Q: What does r2SCAN+rVV10 give for La5Ge2P2 (Cmce)?
A: The λ_dip (reflectance) is 570 nm and the reflectance at the dip minimum is 38 %.

Task: estimate the r2SCAN meta-GGA result for tetragonal InRu5Zr2B2 (P4/mbm, #127).
Answer: λ_dip (reflectance) 740 nm and reflectance at the dip minimum 45 %

Q: What does r2SCAN meta-GGA give for CsTlPb (Cm)?
A: The λ_dip (reflectance) is 740 nm and the reflectance at the dip minimum is 40 %.

Q: What does r2SCAN meta-GGA give for tetragonal In2Cd2PtRhLi2 (P-4m2, #115)?
A: The λ_dip (reflectance) is 470 nm and the reflectance at the dip minimum is 41 %.

Task: estimate the r2SCAN+rVV10 result for rhombohedral Sn3In3Se8 (R-3m, #166).
Answer: λ_dip (reflectance) 440 nm and reflectance at the dip minimum 34 %

Task: estimate the r2SCAN meta-GGA result for MoNiIr (Imm2).
Answer: λ_dip (reflectance) 480 nm and reflectance at the dip minimum 62 %

Q: What does r2SCAN meta-GGA give for Ca2NiAl4Si2 (I4/mmm)?
A: The λ_dip (reflectance) is 430 nm and the reflectance at the dip minimum is 50 %.

Q: What does r2SCAN meta-GGA give for orthorhombic Cu5Ti (Cmmm, #65)?
A: The λ_dip (reflectance) is 700 nm and the reflectance at the dip minimum is 47 %.

Task: estimate the r2SCAN+rVV10 result for hexagonal Cu2Ba2SbP (P-6m2, #187).
Answer: λ_dip (reflectance) 410 nm and reflectance at the dip minimum 32 %

Task: estimate the r2SCAN meta-GGA result for tetragonal Sc2MgCBi (P4/mmm, #123).
Answer: λ_dip (reflectance) 740 nm and reflectance at the dip minimum 37 %

Task: estimate the r2SCAN meta-GGA result for orthorhombic GaIrRuY2 (Imm2, #44).
Answer: λ_dip (reflectance) 520 nm and reflectance at the dip minimum 44 %

Q: What does r2SCAN+rVV10 give for monoclinic Th6Si2PTe3 (C2/m, #12)?
A: The λ_dip (reflectance) is 630 nm and the reflectance at the dip minimum is 27 %.

Q: What does r2SCAN+rVV10 give for tetragonal IrLa3S2 (I4/mmm, #139)?
A: The λ_dip (reflectance) is 480 nm and the reflectance at the dip minimum is 29 %.

Task: estimate the r2SCAN meta-GGA result for tetragonal Pd12WMg3 (P4/mmm, #123).
Answer: λ_dip (reflectance) 520 nm and reflectance at the dip minimum 56 %

Q: What does r2SCAN meta-GGA give for tetragonal Sn2Ti4C (I4/mmm, #139)?
A: The λ_dip (reflectance) is 560 nm and the reflectance at the dip minimum is 44 %.

Q: What does r2SCAN meta-GGA give for monoclinic Hg5Cs2 (C2/m, #12)?
A: The λ_dip (reflectance) is 700 nm and the reflectance at the dip minimum is 29 %.

Q: What does r2SCAN meta-GGA give for cubic PtMoZrHf (F-43m, #216)?
A: The λ_dip (reflectance) is 470 nm and the reflectance at the dip minimum is 49 %.

Q: What does r2SCAN meta-GGA give for rhombohedral PtNi2Sc4 (R-3m, #166)?
A: The λ_dip (reflectance) is 390 nm and the reflectance at the dip minimum is 38 %.

Task: estimate the r2SCAN meta-GGA result for BaRhIrB2 (I-4m2).
Answer: λ_dip (reflectance) 620 nm and reflectance at the dip minimum 35 %

Q: What does r2SCAN meta-GGA give for cubic Mg23La6P (Fm-3m, #225)?
A: The λ_dip (reflectance) is 460 nm and the reflectance at the dip minimum is 56 %.

Task: estimate the r2SCAN meta-GGA result for tetragonal InVNb2 (P4/mmm, #123).
Answer: λ_dip (reflectance) 570 nm and reflectance at the dip minimum 55 %

Task: estimate the r2SCAN meta-GGA result for tetragonal PtIrLaGe2 (P4/nmm, #129).
Answer: λ_dip (reflectance) 600 nm and reflectance at the dip minimum 43 %

Task: estimate the r2SCAN meta-GGA result for orthorhombic Zn8AuAg4 (Pmm2, #25).
Answer: λ_dip (reflectance) 660 nm and reflectance at the dip minimum 72 %

Q: What does r2SCAN meta-GGA give for tetragonal IrCoScSi2 (I-4m2, #119)?
A: The λ_dip (reflectance) is 550 nm and the reflectance at the dip minimum is 40 %.